Simulation summary

| crystal | system | theory | remark | result |
|---|---|---|---|---|
| amorphous In-Ga-Zn oxide (In:Ga:Zn = 4:1:1) | In atom (with a share of the trapped electrons; neighbours O at 2.05, 2.12 and 2.18 Å; nearest metal In at 2.81 Å; 3.8 Å from the defect) at interstitial H (charge -1; as a hydroxyl; nearest metals In at 2.6 Å, In at 2.6 Å, In at 2.7 Å, Ga at 3.1 Å and In at 3.1 Å) | LAK ΔSCF on r2SCAN geometries | not checked against measurements; a learned potential made the glass; metals trap two of the electrons, and in HSE06 such forms are almost never as stable as charge +1; includes a lasting rearrangement of the glass; without the cell's charged background, about 0.2 eV higher per unit of positive charge | In 3d XPS binding energy shift vs. the mean over In atoms in the defect-free film 0.00 eV |
| amorphous In-Ga oxide (In:Ga = 1:1) | In atom (with a share of the trapped electrons; neighbours O at 2.07, 2.17, 2.32 and 2.45 Å; nearest metal Ga at 2.96 Å; 1.64 Å from the defect) at an O vacancy (charge 0; the missing O was bonded to 3 In and 1 Ga; nearest metals In at 1.6 Å, In at 2.0 Å, Ga at 2.4 Å, In at 2.4 Å and In at 3.7 Å) | HSE06 ΔSCF on r2SCAN geometries | not checked against measurements; a learned potential made the glass | In 3d XPS binding energy shift vs. the mean over In atoms in the defect-free film -0.30 eV |
| amorphous In-Ga-Zn oxide (In:Ga:Zn = 2:1:3) | In atom (with a share of the trapped electrons; neighbours O at 2.13, 2.36, 2.37 and 2.41 Å; nearest metal Zn at 3.17 Å; 2.02 Å from the defect) at an O vacancy (charge 0; the missing O was bonded to 2 In and 1 Zn; nearest metals In at 2.0 Å, Zn at 2.3 Å, In at 2.6 Å, Zn at 2.6 Å and In at 3.0 Å) | HSE06 ΔSCF on r2SCAN geometries | not checked against measurements; a learned potential made the glass; it may ionize in a larger cell | In 3d XPS binding energy shift vs. the mean over In atoms in the defect-free film -0.84 eV |
| amorphous In-Zn oxide (In:Zn = 5:1) | In atom (neighbours O at 2.08, 2.13, 2.18 and 2.24 Å; H at 1.80 Å; nearest metal Zn at 3.10 Å; 1.8 Å from the defect) at two interstitial H from a split H2 (charge 0; as one H on metal and a hydroxyl; the metals nearest to either H are In at 1.8 Å, Zn at 2.3 Å, In at 2.6 Å, In at 2.8 Å and In at 3.2 Å) | r2SCAN ΔSCF | not checked against measurements; a learned potential made the glass | In 3d XPS binding energy shift vs. the mean over In atoms in the defect-free film -0.43 eV |
| amorphous In-Ga mixed oxide with a molar In-to-Ga ratio of 2:1 | In atom (with a share of the trapped electrons; neighbours O at 2.09, 2.11 and 2.25 Å; nearest metal In at 2.89 Å; 1.64 Å from the defect) at an O vacancy (charge 0; the missing O was bonded to 3 In; nearest metals In at 1.6 Å, In at 1.9 Å, In at 2.3 Å, In at 3.3 Å and In at 3.5 Å) | r2SCAN ΔSCF | not checked against measurements; a learned potential made the glass | In 3d XPS binding energy shift vs. the mean over In atoms in the defect-free film -0.40 eV |
| In-Ga-Zn oxide (amorphous, 1:1:2 metal atomic ratio) | In atom (with a share of the trapped electrons; neighbours O at 2.11 and 2.16 Å; nearest metal Ga at 3.18 Å; 2.97 Å from the defect) at interstitial H (charge -1; as a hydroxyl; nearest metals Ga at 2.3 Å, Zn at 2.4 Å, In at 3.0 Å, Ga at 3.1 Å and In at 3.1 Å) | r2SCAN ΔSCF | not checked against measurements; a learned potential made the glass; it may ionize in a larger cell; metals trap two of the electrons, and in HSE06 such forms are almost never as stable as charge +1; without the cell's charged background, about 0.2 eV higher per unit of positive charge | In 3d XPS binding energy shift vs. the mean over In atoms in the defect-free film -0.80 eV |
| In-Ga-Zn oxide (amorphous, 2:1:2 metal atomic ratio) | In atom (neighbours O at 2.00, 2.06, 2.14, 2.19 and 2.33 Å; nearest metal Zn at 2.84 Å; 2.23 Å from the defect) at an O vacancy (charge +2; the missing O was bonded to 2 In and 1 Ga; nearest metals Ga at 2.0 Å, In at 2.2 Å, In at 2.5 Å, Ga at 3.3 Å and Zn at 3.6 Å) | r2SCAN ΔSCF | not checked against measurements; a learned potential made the glass; includes a lasting rearrangement of the glass; without the cell's charged background, about 0.2 eV higher per unit of positive charge | In 3d XPS binding energy shift vs. the mean over In atoms in the defect-free film 0.40 eV |
| In-Ga-Zn oxide (amorphous, 3:1:2 metal atomic ratio) | metal with a share of the trapped electrons at interstitial H (charge -1; with two electrons trapped on metals) | LAK ΔSCF on r2SCAN geometries | not checked against measurements; a learned potential made the glass; without the cell's charged background, about 0.2 eV higher per unit of positive charge; most sites may ionize in a larger cell; some sites aren't minima in HSE06; most sites include a lasting rearrangement of the glass; most sites are probably less stable than at charge +1 | average In 3d binding energy shift for 34 sites occupied by In, with respect to the In average in the defect-free film -0.45 eV; In 3d BE shift vs. the defect-free film's In mean (lowest of 34 In sites) -1.18 eV; In 3d core-level binding energy shift relative to the In average in the defect-free film (maximum over 34 sites where the atom is In) 0.00 eV; In 3d BE shift vs. the defect-free film's In mean (average of the 16 sites with 4 O as bonded neighbors) -0.40 eV; In 3d BE shift vs. the defect-free film's In mean (average of the 8 sites with 5 O as bonded neighbors) -0.52 eV |
| amorphous In-Zn mixed oxide with a molar In-to-Zn ratio of 1:1 | In atom (with a share of the trapped electrons; neighbours O at 2.13, 2.18, 2.22, 2.25 and 2.62 Å; nearest metal Zn at 2.74 Å; 1.96 Å from the defect) at an O vacancy (charge 0; the missing O was bonded to 3 In and 1 Zn; nearest metals Zn at 1.6 Å, In at 2.0 Å, In at 2.0 Å, In at 2.9 Å and In at 3.1 Å) | LAK ΔSCF on r2SCAN geometries | not checked against measurements; a learned potential made the glass | In 3d XPS binding energy shift vs. the mean over In atoms in the defect-free film -0.13 eV |
| In-Ga-Zn oxide (amorphous, 1:4:1 metal atomic ratio) | In atom (with a share of the trapped electrons; neighbours O at 2.14, 2.17, 2.20, 2.27 and 2.49 Å; nearest metal Ga at 2.68 Å; 2.75 Å from the defect) at interstitial H (charge -1; as a hydroxyl; nearest metals Ga at 2.5 Å, In at 2.7 Å, In at 2.8 Å, In at 3.2 Å and Ga at 3.2 Å) | LAK ΔSCF on r2SCAN geometries | not checked against measurements; a learned potential made the glass; metals trap two of the electrons, and in HSE06 such forms are almost never as stable as charge +1; without the cell's charged background, about 0.2 eV higher per unit of positive charge | In 3d XPS binding energy shift vs. the mean over In atoms in the defect-free film -0.69 eV |
| amorphous In-Ga mixed oxide with a molar In-to-Ga ratio of 1:5 | In atom (with a share of the trapped electrons; neighbours O at 2.10, 2.14 and 2.34 Å; H at 2.43 Å; nearest metal Ga at 2.48 Å; 1.84 Å from the defect) at an O vacancy holding one H (charge -1; as H on metal; the missing O was bonded to 1 In and 2 Ga; nearest metals In at 1.8 Å, Ga at 2.0 Å, Ga at 2.2 Å, Ga at 3.3 Å and Ga at 3.5 Å) | HSE06 ΔSCF on r2SCAN geometries | not checked against measurements; a learned potential made the glass; metals trap two of the electrons, and in HSE06 such forms are almost never as stable as charge +1; without the cell's charged background, about 0.2 eV higher per unit of positive charge | In 3d XPS binding energy shift vs. the mean over In atoms in the defect-free film -0.01 eV |
| all-amorphous HfO₂-on-In₂O₃ stack | In atom (bonded to 4 O at 2.06 to 2.17 Å; 2.6 Å from the defect's centre; 3.0 Å into the amorphous In2O3 from the interface) at an O vacancy with 2 N in place of 2 O beside it (charge +2; 0.6 Å into the amorphous In2O3 from the interface) in a stack | HSE06 ΔSCF | atoms' shifts narrowly missed their lab check; one small model of the interface; includes a wider rearrangement of the stack | In 3d CLS vs. mean BE inside defect-free a-In₂O₃ 0.66 eV |
| amorphous In-Ga-Zn oxide (In:Ga:Zn = 5:1:6) | In atom (with a share of the trapped electrons; neighbours O at 2.14, 2.20, 2.24 and 2.36 Å; H at 2.03 Å; nearest metal In at 2.89 Å; 1.85 Å from the defect) at an O vacancy with one H 2.6 Å away (charge -1; as H on metal; the missing O was bonded to 2 In and 2 Zn; the metals nearest to the vacant site are In at 1.6 Å, In at 1.9 Å, Zn at 2.6 Å, Zn at 2.7 Å and Zn at 2.9 Å) | HSE06 ΔSCF on r2SCAN geometries | not checked against measurements; a learned potential made the glass; it may ionize in a larger cell; metals trap two of the electrons, and in HSE06 such forms are almost never as stable as charge +1; without the cell's charged background, about 0.2 eV higher per unit of positive charge | In 3d XPS binding energy shift vs. the mean over In atoms in the defect-free film -0.36 eV |
| underdense amorphous InGaZnO₄ of density 4.75 g/cm³ | In atom (with a share of the trapped electrons; neighbours O at 2.13, 2.14, 2.14, 2.19 and 2.38 Å; nearest metal Zn at 2.88 Å; 2.39 Å from the defect) at an O vacancy holding one H (charge -1; as H on metal; the missing O was bonded to 2 In, 1 Ga and 1 Zn; nearest metals In at 1.7 Å, Ga at 2.0 Å, In at 2.4 Å, Zn at 2.7 Å and Zn at 3.4 Å) | LAK ΔSCF on r2SCAN geometries | not checked against measurements; a learned potential made the glass; it may ionize in a larger cell; metals trap two of the electrons, and in HSE06 such forms are almost never as stable as charge +1; without the cell's charged background, about 0.2 eV higher per unit of positive charge | In 3d XPS binding energy shift vs. the mean over In atoms in the defect-free film -0.49 eV |
| all-amorphous SiO₂-on-InGaZnO₄ stack | In atom (bonded to 5 O at 2.00 to 2.47 Å and 1 S at 2.60 Å; bonded to the added S; 0.3 Å into the amorphous SiO2 from the interface) at an O vacancy with added S (charge 0; 0.7 Å into the amorphous InGaZnO4 from the interface) in a stack | r2SCAN ΔSCF on HSE06 geometries | atoms' shifts narrowly missed their lab check; one small model of the interface | In 3d binding energy shift with respect to the same atom without the defect -0.04 eV |
| amorphous In₂O₃ | In atom (neighbours O at 2.15, 2.20, 2.26, 2.32 and 2.38 Å; H at 1.80 Å; nearest metal In at 3.33 Å; 1.8 Å from the defect) at an O vacancy holding one H (charge +1; as H on metal; the missing O was bonded to 4 In; nearest metals In at 2.0 Å, In at 2.4 Å, In at 2.5 Å, In at 2.6 Å and In at 3.4 Å) | HSE06 ΔSCF on r2SCAN geometries | not checked against measurements; a learned potential made the glass; without the cell's charged background, about 0.2 eV higher per unit of positive charge | In 3d XPS binding energy shift vs. the mean over In atoms in the defect-free film 0.07 eV |